Computed values

fluorinated rutile SnO2(110), with 9.3 F per nm², reaction SnH2* + F* + SiH4(g) → SnH3* + SiH3F(g) at a top Sn atom (originally bonded to 5 O and 1 F), 1.29 nm² cell; rev-vdW-DF2//r2SCAN+rVV10 (remark: not checked against measurements; a state may be metastable; sensitive to the slab's thickness); energy of reaction for ligand uptake: 0.58 eV
amorphous SiO2 surface with OH at an areal density of 4.1 nm⁻², C atom (in a molecule with no bond to the surface; bonded to H, 2 C and Hf; one of 5 alike) of intact adsorbed HfCp(NMe2)3, adsorbate coverage of 0.69 per nm²; HSE06 ΔSCF on r2SCAN+rVV10 geometries (remark: not checked against measurements; one small patch, and a learned potential made the glass; the surface is metastable, as it has a lower form; at best metastable, as a reacted form is lower); C 1s core-level shift (CLS) referenced to the C atom with H, 2 C and Hf neighbors in an isolated HfCp(NMe2)3 molecule: 0.65 eV
am-HfO2 with 6.7 F per nm² of surface, reaction HfBr3* + F* → Hf vacancy + HfFBr3(g) at a top Hf atom (originally bonded to 5 F and 1 O), lateral cell area of 1.19 nm²; RPBE//r2SCAN+rVV10 (remark: not checked against measurements; a state may be metastable; one patch of a glass that a learned potential made; the surface is metastable, as it has a lower form); E_des of the etch product: 0.95 eV
4H-CSi in P6_3mc, hexagonal, As_{Si}–O_{i}, 4H polytype, charge -1, Cs symmetry, local vibrational mode: the only one, mostly of atoms other than the defect's O, in a phonon gap; HSE06 at r2SCAN's lattice (remark: its lab check passed, but had no case like this); harm. freq.: 647 cm-1
clean Si(111)-2×2 with adatoms, band of the umbrella of SiH3 bonded to Si (one mode per cell) at the reacting site after the step Si2H6(g) → Si2H5* + H* (at an adatom and the nearest rest atom (bare Si and bare Si)), lateral cell size 1.5 nm²; r2SCAN+rVV10 (remark: not checked against measurements; this method's intensities are noisy on Si and Ge, and weak ones by twofold or more; the product may have lower forms); out-of-plane IR intensity per cell: 21 km/mol
Al in Fm-3m, cubic, (110) equi-biaxial tensile straining with free Poisson relaxation perpendicular to the plane; DFT (PBEsol) (remark: not checked against measurements; in r2SCAN an instability sets in before the peak); ideal biaxial strength (first maximum of the true stress): 12.1 GPa; biaxial engineering strain at peak stress: 22 %
Be-doped Al0.75Sc0.25N in the planar-constrained layered hexagonal phase (6.25% cation substitution, compensating vacancies at 2.08% of N sites), relaxed lattice parameters and positions (zero stress), one Al33Sc12Be3N47 SQS, no configurational averaging; HSE06 on r2SCAN+rVV10 geometries (remark: not checked against measurements); valence band offset relative to the wurtzite phase (anion-aligned): 1.18 eV; LUMO level relative to the wurtzite phase's LUMO, aligned at the anions: -0.05 eV
elementary step CH3CH(CH3)NCCH2* + * → CH3C(CH3)NCCH2* + H* on CoSi2(111) with Si termination; RPBE//rev-vdW-DF2 (remark: not checked against measurements); reaction energy with each species adsorbed separately: 0.67 eV
clean (010)-oriented NiSi surface (Pnma convention, b shorter than a and c), surface Si atom (bonded to 4 Ni and Si, and to O of the adsorbate; 0.1 Å above the adsorbate-free surface's top heavy atom) beside intact adsorbed COS, adsorbate coverage of 0.89 per nm²; r2SCAN+rVV10 (remark: the thin slab distorts; the surface is metastable, as it has a lower form); shortest Si–Ni bond length: 2.27 Å; longest Si–Ni bond length: 2.41 Å; bond length d(Si-Si): 2.49 Å; Si(surface)-O(adsorbate) bond distance: 1.79 Å
Ruddlesden-Popper Ca3Ti2O7, stress-free, space group Cmc21, the ideal Ruddlesden-Popper cell's axes a ≤ b; r2SCAN+rVV10; lattice parameter along the a axis: 3.824 Å; lattice parameter b: 3.824 Å; length of lattice vector c: 19.354 Å; V/f.u.: 141.48 Å³
amorphous ternary oxide containing indium and gallium in a mole ratio of 3 to 1, O atom (of those within 4 Å) whose 1s level changes most at interstitial H (charge -1); r2SCAN ΔSCF (remark: not checked against measurements; a learned potential made the glass; without the cell's charged background, about 0.2 eV higher per unit of positive charge; some sites aren't minima in HSE06; some sites include a lasting rearrangement of the glass; most sites probably have a lower form); O 1s core-level shift (CLS) averaged over 16 sites and referenced to the mean O binding energy in the defect-free film: -0.38 eV; O 1s BE shift vs. the defect-free film's O mean (lowest of 16 sites): -0.98 eV; maximum ΔE_B(O 1s) over 16 sites, referenced to the mean for O in the defect-free film: 0.34 eV; chemical shift of the O 1s binding energy with respect to its average in the defect-free film, averaged over the 5 O atoms bound to 2 In and 1 Ga: -0.33 eV; avg. ΔBE(O 1s) (3 sites bonded to 3 In, vs. mean O BE of the defect-free film): -0.79 eV; avg. ΔBE(O 1s) (4 sites bonded to 4 In, vs. mean O BE of the defect-free film): -0.56 eV
Al(C2H5)3 adsorbed on Al/Ni-terminated NiAl(110) precovered with 5.3 C2H5 per nm², 0.94 nm² cell; optB88-vdW//rev-vdW-DF2 (remark: the same calculation in rev-vdW-DF2 missed its lab check on clean surfaces; the layer rearranges into a lower form than its reference; an adsorbed state may be short-lived); energy of adsorption (negative = exothermic): -0.88 eV
amorphous InGaZnO4 (cooled at 270 K/ps), Ga atom (bonded to 5 O; to 4 O without the defect; 3.84 Å from the defect) at an O vacancy holding one H (charge -1; as H on metal; the missing O was bonded to 1 In and 2 Ga; nearest metals Ga at 1.7 Å, Ga at 1.8 Å, In at 2.5 Å, Ga at 3.4 Å and Zn at 3.4 Å); LAK on r2SCAN geometries (remark: such values missed their lab check; a learned potential made the glass; metals trap two of the electrons, and in HSE06 such forms are almost never as stable as charge +1; includes a lasting rearrangement of the glass); gallium-71 quadrupolar coupling C_Q: -22.0 MHz
wurtzite-type GaN with magnesium substituted on 25% and titanium on 25% of the cation sites, stress-free, Ga24Mg12Ti12N48 SQS supercell, one configuration, monodomain; DFT (r2SCAN) (remark: not checked against measurements); piezoelectric tensor element e33: 1.28 C/m2; piezoelectric tensor element e31: -0.40 C/m2; piezoelectric tensor element e15: -0.19 C/m2; substrate-clamped piezoelectric coefficient (e31,f): -0.98 C/m2
Si5H12 on unpassivated, bare Cu(111), undissociated, 1.14 molecules/nm²; r2SCAN+rVV10 (remark: partly dissociated, with a bond stretched by over 18%; at best metastable, as a reacted form is lower in r2SCAN+rVV10); work function change upon adsorption: -0.50 eV
Cu2O(100) with a bridging OH density of 5.6 nm⁻², as a model of the native oxide on Cu, reaction Hf(NMe2)4 → Hf(NMe2)3* + NMe2* (Hf(NMe2)4 = tetrakis(dimethylamido)hafnium) at a full inhibitor layer of 3-hexyne (bound by hexyne + H* → C6H11*; 2.8 per nm²), 1.43 nm² supercell, gas pressure 10 Pa; transition-state theory on HSE06-D3(BJ)//r2SCAN+rVV10 (remark: not checked against measurements; a higher saddle may lie on the way; an unconfirmed saddle; with estimated vibrations); log10 of the rate constant from the adsorbed state in s⁻¹ at 250 °C: -18.8
surface reaction CH3CH2OH* + Cl* ⟶ CH3CH2O* + HCl* on the Ru(0001) slab; harmonic transition-state theory on r2SCAN+rVV10//rev-vdW-DF2 (remark: the same calculation in rev-vdW-DF2 missed its lab check on barriers); log10 of the forward rate constant in s⁻¹ at 200 °C, per site at unit coverages: -5.1; log10 of the forward rate constant in s⁻¹ at 300 °C, per site at unit coverages: -1.8; log10 of the forward rate constant in s⁻¹ at 400 °C, per site at unit coverages: 0.6; log10 of the reverse reaction rate per site in s⁻¹ at unit coverages and 300 °C: 8.2
gas-phase dissociative ionization e⁻ + AlH2Me → AlHMe⁺ + H + 2 e⁻; CCSD(T)//ωB97X-D3(BJ) (remark: not checked against measurements); thermodynamic threshold (T = 0 K): 10.21 eV
oxygen vacancy in amorphous In–Ga–Zn–O (In:Ga:Zn = 2:1:3), average of all samples; HSE06 (relaxed in HSE06) (remark: a learned potential made the glass; not checked against measurements); E_m (long-range, from the deepest site), q = +2: 1.42 eV
gas-phase reaction GaH2(NEtMe) → GaH + HNEtMe; CCSD(T)//PBE0-D3(BJ) (remark: not checked against measurements); H_TS − H_reactants at 298 K, single step: 241.1 kJ mol⁻¹
amorphous oxide with a metal composition of In:Ga:Zn = 1:3:2, Zn atom (bonded to 4 O; 3.72 Å from the defect) at an O vacancy (charge +2; the missing O was bonded to 1 In, 1 Ga and 1 Zn; nearest metals Zn at 2.4 Å, In at 2.9 Å, Ga at 3.2 Å, Ga at 3.3 Å and Ga at 3.4 Å); DFT (r2SCAN) (remark: such values missed their lab check; a learned potential made the glass; the sign means little, as η is near 1); ⁶⁷Zn C_Q: -12.5 MHz; quadrupolar asymmetry parameter η_Q: 0.90
amorphous oxide with a metal composition of In:Ga:Zn = 5:1:3, O atom (bonded to 3 In; 2.62 Å from the defect) at an O vacancy holding one H (charge +1; as H on metal; the missing O was bonded to 3 In and 1 Zn; nearest metals Zn at 1.6 Å, In at 2.1 Å, In at 2.6 Å, Zn at 3.0 Å and In at 3.0 Å); DFT (r2SCAN) (remark: such values missed their lab check; a learned potential made the glass); ¹⁷O NMR quadrupolar coupling parameter C_Q: 4.34 MHz; quadrupolar asymmetry parameter η_Q: 0.80
Pca2_1 HfO2 with 12.5 cat.% Y filling consecutive cation layers one by one along the a axis and compensating V_O on 3.12% of O sites, no external stress, supercell composition Hf28Y4O62; hybrid DFT (HSE06) (remark: not checked against measurements); cell parameter a: 5.250 Å; lattice constant b: 5.088 Å; unit-cell dimension along the c axis: 5.104 Å
polar orthorhombic ZrO2 (space group 29) with a cation-site Ce fraction of 9.38%, unstressed, one Zr29Ce3O64 SQS, uniform polarization inversion, SA-type oxygen displacement across the cation planes, Pbcm structure on the path; r2SCAN+rVV10; mean anion displacement relative to the cations: 0.742 Å; average effective charge carried by an anion during switching: -2.03 e